Calculated properties

formula	symmetry	system	method	remark	result
Cu3Co3Pt2	C222	-	mBEEF	doubtful: the cell isn't fully relaxed	volume 12.4 Å³ per atom
GeSe	Cm	neutral Se monovacancy (4-fold site), 30-site supercell, μ_Ge at the Ge-rich limit	HSE06	doubtful: it includes the strain energy of another functional's geometry	formation energy 1.66 eV
CaI2	R-3m	two-dimensional (2D) nanosheet, 4 monolayers	HSEsol	-	calculated smallest direct gap 5.237 eV
PtSr2NSb	P4/mmm	Y-on-Sr substitution, substituted fraction x = 1/12	mBEEF	doubtful: it includes the strain energy of another functional's geometry	substitution energy -0.04 eV
VTiN (11-20) surface	P3m1	8.7 Å slab	EV93	-	calculated band gap 0.00 eV
Y2CaSe4	P2/m	I-on-Se substitution (5-fold site), substituted fraction x = 1/16	HSE06	doubtful: it includes the strain energy of another functional's geometry	substitution energy 1.71 eV
Sn7MgO8	I4mm	Al-on-Sn substitution (site 4 of 7), substituted fraction x = 1/14	rVV10	-	calculated widest gap near the Fermi level 0.555 eV; calculated gap between filled and empty levels 0.000 eV
AcNa2RbI6	R3	Ba-on-Ac substitution, substituted fraction x = 1/4	r²SCAN	-	lattice constant a 8.323 Å; lattice constant c 22.92 Å; mean distance from the doped site to its 6 nearest neighbours 3.467 Å; change in volume per atom 0.058 %
AlIn3ScN5	Imm2	-	LDA	-	mean electron effective mass 0.13 electron masses
ordered Sc3In0.25Al0.75	P4/mmm	Tl-on-Al substitution (site 2 of 2), substituted fraction x = 1/6	GAM	-	density of states within about 0.4 eV of the Fermi level 1.375 states/eV per atom
GaCoGe	P4/nmm	Cu-on-Co substitution, substituted fraction x = 1/8	r²SCAN	-	density of states within about 0.4 eV of the Fermi level 0.347 states/eV per atom; spin polarisation near the Fermi level 0.70 %; net spin moment of the cell 4.429 μB; largest spin moment on one atom 0.792 μB
LaNiBi	F-43m	-	PBEsol	-	hole mass (harmonic mean over directions) 0.178 m_e; shear modulus (Hill average) 42.40 GPa; Young's modulus (Hill average) 108.3 GPa; elastic constant C11 181.0 GPa; elastic constant C12 31.10 GPa